[B3LYP] tetragonal potassium hyperoxide (I4/mmm): spin moment of O = 0.31 μB
[PBE+D3] tetragonal caesium superoxide: spin moment of O = 0.32 μB